Calculated properties

compound  space group  system  functional  remark  result
CoAl  Pm-3m  cleavage on the (110) plane, cut between atomic planes 1.99 Å apart, with Co and Al outermost on both sides  r²SCAN  alternating moments, which are left out, would lower it  decohesion energy without relaxation at a separation of 0.15 Å beyond the equilibrium interplanar spacing 0.170 J/m^2; decohesion energy without relaxation at a separation of 0.3 Å beyond the equilibrium interplanar spacing 0.584 J/m^2; decohesion energy without relaxation at a separation of 0.45 Å beyond the equilibrium interplanar spacing 1.117 J/m^2; decohesion energy without relaxation at a separation of 0.53 Å beyond the equilibrium interplanar spacing 1.420 J/m^2; decohesion energy without relaxation at a separation of 0.6 Å beyond the equilibrium interplanar spacing 1.686 J/m^2; decohesion energy without relaxation at a separation of 0.8 Å beyond the equilibrium interplanar spacing 2.407 J/m^2
shorted FeCAP made of (001)-oriented Pca21 Hf0.5Zr0.5O2 and W(110) electrodes  -  8 cation planes thick, ordered alloy, bcc W strained to fit the film, abrupt single-domain model, polarization counted from cubic fluorite, with Ta in place of all the outermost cations and 1/2 O added for each outermost cation at its top interface, polarized away from the top interface  LDA on r2SCAN+rVV10 geometries  not checked against measurements  change in the top electron barrier on going from the stoichiometric to the off-stoichiometric interface 0.47 eV